Simulation summary

interstitial O2 in a-InGaZnO with In:Ga:Zn = 10:1:1, charge -2, as a peroxide ion, with O bonded to In at 2.18 Å, In at 2.18 Å, Zn at 2.31 Å, and O bonded to Zn at 1.98 Å, In at 2.08 Å by DFT (r2SCAN) (remark: a learned potential made the glass; in a larger cell the conduction band may take its electrons) => O-O bond length 1.456 Å, highest harmonic wavenumber of the defect's atoms, with the host held 909 cm-1, mean Bader charge of that O -0.69 e
an interstitial O2 molecule in amorphous In-Ga-Zn oxide (In:Ga:Zn = 3:1:1), charge 0, as a triplet O2 molecule, with O bonded to In at 2.59 Å, and O bonded to no metal by DFT (r2SCAN) (remark: a learned potential made the glass) => O-O bond length 1.215 Å, highest harmonic wavenumber of the defect's atoms, with the host held 1487 cm-1, mean Bader charge of that O -0.08 e
a-In-Ga-Zn-O (In:Ga:Zn = 1:3:6) containing an O_i defect, charge 0, as a peroxide ion, with O bonded to Zn at 1.92 Å, Zn at 1.95 Å, Zn at 2.24 Å, and O bonded to Zn at 1.98 Å, Zn at 2.10 Å by DFT (r2SCAN) (remark: a learned potential made the glass) => O-O bond length 1.510 Å, highest harmonic wavenumber of the defect's atoms, with the host held 856 cm-1, mean Bader charge of that O -0.71 e
interstitial O2 molecule in a-InZnO with In:Zn = 1:2, charge -1, as a superoxide ion, with O bonded to Zn at 2.11 Å, Zn at 2.16 Å, and O bonded to In at 2.28 Å by DFT (r2SCAN) (remark: a learned potential made the glass) => O-O bond length 1.328 Å, highest harmonic wavenumber of the defect's atoms, with the host held 1150 cm-1, mean Bader charge of that O -0.42 e
an interstitial O2 molecule in amorphous In-Ga-Zn oxide (In:Ga:Zn = 4:1:1), charge -1, as a superoxide ion, with O bonded to In at 2.48 Å, and O bonded to In at 2.20 Å, In at 2.55 Å by DFT (r2SCAN) (remark: a learned potential made the glass) => O-O bond length 1.332 Å, highest harmonic wavenumber of the defect's atoms, with the host held 1136 cm-1, mean Bader charge of that O -0.42 e
interstitial O2 molecule in a-InGaO with In:Ga = 1:2, charge -2, as a peroxide ion, with O bonded to Ga at 1.97 Å, Ga at 2.22 Å, and O bonded to Ga at 2.05 Å, In at 2.35 Å by DFT (r2SCAN) (remark: a learned potential made the glass) => O-O bond length 1.463 Å, highest harmonic wavenumber of the defect's atoms, with the host held 907 cm-1, mean Bader charge of that O -0.72 e
a-In-Ga-Zn-O (In:Ga:Zn = 3:2:1) containing an O_i defect, charge 0, as a peroxide ion, with O bonded to In at 2.15 Å, Zn at 2.17 Å, In at 2.55 Å, and O bonded to Ga at 1.88 Å, Zn at 2.19 Å by DFT (r2SCAN) (remark: a learned potential made the glass) => O-O bond length 1.492 Å, highest harmonic wavenumber of the defect's atoms, with the host held 866 cm-1, mean Bader charge of that O -0.70 e
interstitially incorporated O2 molecule in amorphous InGaZnO4 prepared by melt quenching at 270 K/ps, charge -2, as a peroxide ion, with O bonded to Zn at 2.06 Å, In at 2.17 Å, Zn at 2.45 Å, and O bonded to Zn at 1.99 Å, Ga at 2.06 Å by DFT (r2SCAN) (remark: a learned potential made the glass) => O-O bond length 1.514 Å, highest harmonic wavenumber of the defect's atoms, with the host held 822 cm-1, mean Bader charge of that O -0.71 e
a-In-Ga-Zn-O (In:Ga:Zn = 2:1:3) containing an O_i defect, charge 0, as a peroxide ion, with O bonded to Zn at 1.99 Å, Zn at 2.01 Å, Zn at 2.41 Å, and O bonded to Zn at 2.05 Å, Zn at 2.18 Å, In at 2.27 Å by DFT (r2SCAN) (remark: a learned potential made the glass) => O-O bond length 1.501 Å, highest harmonic wavenumber of the defect's atoms, with the host held 827 cm-1, mean Bader charge of that O -0.71 e
O2 interstitial in amorphous Ga2O3, charge -1, as a superoxide ion, with O bonded to Ga at 1.99 Å, and O bonded to Ga at 2.05 Å, Ga at 2.18 Å by DFT (r2SCAN) (remark: a learned potential made the glass) => O-O bond length 1.332 Å, highest harmonic wavenumber of the defect's atoms, with the host held 1096 cm-1, mean Bader charge of that O -0.43 e
a-In-Ga-Zn-O (In:Ga:Zn = 1:1:2) containing an O_i defect, charge 0, as a peroxide ion, with O bonded to Ga at 2.13 Å, Zn at 2.16 Å, In at 2.22 Å, and O bonded to Ga at 1.91 Å, Zn at 2.10 Å, Zn at 2.11 Å by DFT (r2SCAN) (remark: a learned potential made the glass) => O-O bond length 1.518 Å, highest harmonic wavenumber of the defect's atoms, with the host held 816 cm-1, mean Bader charge of that O -0.72 e
interstitial O2 molecule in a-GaZnO with Ga:Zn = 5:1, charge -2, as a peroxide ion, with O bonded to Ga at 1.96 Å, Ga at 2.34 Å, and O bonded to Ga at 1.97 Å, Ga at 2.02 Å by DFT (r2SCAN) (remark: a learned potential made the glass) => O-O bond length 1.470 Å, highest harmonic wavenumber of the defect's atoms, with the host held 889 cm-1, mean Bader charge of that O -0.71 e